DFT results

Calculations on Sb<sub>Ta</sub> (next to 6 C) in TaNbCN (P3m1) (1 of 12 replaced) with r2SCAN+rVV10 yield a substitution energy of 7.43 eV.

Calculations on Fe<sub>Cu</sub> (site 2 of 3) in Ca<sub>2</sub>Cu<sub>4</sub>AlGe<sub>3</sub> (C222) (1 of 12 replaced) with MACE-MPA-0 (machine-learned potential) yield a substitution energy of 0.13 eV.

Calculations on Cd substituting for Al (site 1 of 2) in GaAl3As4 (I-42m) (1 in 12) with BEEF-vdW yield a substitution energy of 1.51 eV.

With PET-OMAD-S (machine-learned potential), we obtain for Se<sub>Te</sub> (4-fold site) in Zr<sub>4</sub>BTe<sub>4</sub> (C2/m) (1 of 12 replaced) a substitution energy of -0.75 eV.

With PET-OMat-S (machine-learned potential), we obtain for Pd substituting for Ge in orthorhombic MgGeN2 (Pna21) (1 in 8) a substitution energy of 5.25 eV.

Calculations on Sb substituting for W in WMoSe2Te2 (P-3m1) (1 in 6) with MACE-MPA-0 (machine-learned potential) (remark: doubtful: it includes the strain energy of another functional's geometry) yield a substitution energy of 2.77 eV.

With DFT-PBEsol, we obtain for Cd substituting for Ga (site 2 of 3) in InGa5PAs5 (P2) (1 in 10) a substitution energy of 1.02 eV.

With r2SCAN+rVV10, we obtain for Ir<sub>Co</sub> (next to 8 Fe and 4 Pt) in Fe<sub>6</sub>Co<sub>3</sub>Pt<sub>4</sub>Ni<sub>3</sub> (Cmmm) (1 of 6 replaced) (remark: doubtful: it includes the strain energy of another functional's geometry) a substitution energy of 0.05 eV.

Calculations on Tl<sub>In</sub> (site 1 of 4) in In<sub>4</sub>GaAlSb<sub>6</sub> (C2) (1 of 12 replaced) with DFT-HSE06 (remark: doubtful: it includes the strain energy of another functional's geometry) yield a substitution energy of 0.34 eV.

With BEEF-vdW, we obtain for La<sub>Sr</sub> (9-fold site) in Sr<sub>5</sub>MgZn<sub>2</sub> (Fmmm) (1 of 20 replaced) (remark: doubtful: it includes the strain energy of another functional's geometry) a substitution energy of 0.30 eV.

With DFT-HSE06, we obtain for S<sub>Sb</sub> in CaZnSbH (R3m) (1 of 8 replaced) (remark: doubtful: it includes the strain energy of another functional's geometry) a substitution energy of 0.00 eV.

With DFT-r2SCAN, we obtain for Co<sub>Al</sub> (site 3 of 3) in Sc<sub>2</sub>GaAl<sub>3</sub>N<sub>6</sub> (P4mm) (1 of 12 replaced) a substitution energy of 3.26 eV.

Calculations on Ta<sub>V</sub> (site 3 of 3) in V<sub>10</sub>Si<sub>6</sub>C (P-31m) (1 of 20 replaced) with vdW-DF2 (remark: doubtful: it includes the strain energy of another functional's geometry) yield a substitution energy of -0.11 eV.

Calculations on As<sub>N</sub> (site 4 of 4) in Mg<sub>2</sub>SnSiN<sub>4</sub> (P2<sub>1</sub>) (1 of 16 replaced) with DFT-r2SCAN yield a substitution energy of 2.42 eV.

With DFT-r2SCAN, we obtain for Sb<sub>Se</sub> in Cd<sub>3</sub>ZnS<sub>2</sub>Se<sub>2</sub> (Cmm2) (1 of 8 replaced) a substitution energy of 2.55 eV.

With DFT-r2SCAN, we obtain for Cu<sub>Au</sub> in Pt<sub>6</sub>AuSn (P4/mmm) (1 of 4 replaced) a substitution energy of -0.57 eV.

With DFT-PBEsol, we obtain for Si<sub>Te</sub> in hexagonal CdTe (1 of 18 replaced) a substitution energy of 3.14 eV.

Calculations on S<sub>O</sub> (4-fold site) in orthorhombic perovskite YGaO<sub>3</sub> (1 of 24 replaced) with BEEF-vdW (remark: doubtful: it includes the strain energy of another functional's geometry) yield a substitution energy of 4.20 eV.

With DFT-HSE06, we obtain for Bi substituting for Co in TiCoSi (P-62m) (1 in 9) a substitution energy of 3.51 eV.

Calculations on Na<sub>Ti</sub> in Ti<sub>6</sub>Ir<sub>7</sub>Al<sub>16</sub> (Fm-3m) (1 of 6 replaced) with MACE-MPA-0 (machine-learned potential) yield a substitution energy of 1.81 eV.

Calculations on Mo substituting for Zr in ZrS (I41md) (1 in 18) with MACE-MPA-0 (machine-learned potential) yield a substitution energy of 2.84 eV.

Calculations on I<sub>Te</sub> (next to 3 Ca and 3 Sr) in SrCa<sub>2</sub>Te<sub>3</sub> (P-3m1) (1 of 12 replaced) with rev-vdW-DF2 (remark: doubtful: it includes the strain energy of another functional's geometry) yield a substitution energy of 0.79 eV.

With rev-vdW-DF2, we obtain for Ti<sub>In</sub> in phi-AgIn<sub>2</sub> (I4/mcm) (1 of 16 replaced) (remark: doubtful: it includes the strain energy of another functional's geometry) a substitution energy of 0.84 eV.

Calculations on O<sub>N</sub> (next to 3 Mg, 2 Ta and 1 Ti) in Mg<sub>4</sub>Ta<sub>3</sub>TiN<sub>8</sub> (R-3m) (1 of 16 replaced) with DFT-HSE06 (remark: doubtful: the cell isn't fully relaxed) yield a substitution energy of -1.90 eV.

Calculations on Bi<sub>Te</sub> in Ga<sub>2</sub>SeTe<sub>2</sub> (Cm) (1 of 14 replaced) with PET-MAD-S 1.6 (machine-learned potential) yield a substitution energy of 1.25 eV.

With PET-MAD-S 1.6 (machine-learned potential), we obtain for Pt<sub>Au</sub> in AuCu<sub>4</sub>Sn<sub>3</sub> (Pmm2) (1 of 4 replaced) a substitution energy of 0.04 eV.

Calculations on P<sub>Se</sub> in CaYSe<sub>2</sub> (R-3m) (1 of 14 replaced) with DFT (LDA) (remark: doubtful: it includes the strain energy of another functional's geometry) yield a substitution energy of 0.42 eV.

With DFT-HSE06, we obtain for Bi substituting for Sn (site 2 of 4) in SnGe2 (Pmm2) (1 in 8) (remark: doubtful: it includes the strain energy of another functional's geometry) a substitution energy of 0.88 eV.

With DFT-r2SCAN, we obtain for Si<sub>Ge</sub> in Cu<sub>2</sub>GeS<sub>3</sub> (Imm2) (1 of 5 replaced) a substitution energy of -0.80 eV.

Calculations on Ce<sub>Zr</sub> in AlB2-type ZrB<sub>2</sub> (1 of 8 replaced) with MACE-MPA-0 (machine-learned potential) yield a substitution energy of 2.67 eV.

With r2SCAN+D3(BJ)-ATM, we obtain for Cd<sub>Zn</sub> in Ca<sub>3</sub>Pt<sub>7</sub>Zn<sub>2</sub> (C2/m) (1 of 6 replaced) a substitution energy of 0.84 eV.

Calculations on P<sub>Ge</sub> (site 3 of 3) in Ge<sub>5</sub>Si<sub>3</sub> (P-4m2) (1 of 20 replaced) with PET-OMAD-S (machine-learned potential) yield a substitution energy of 0.35 eV.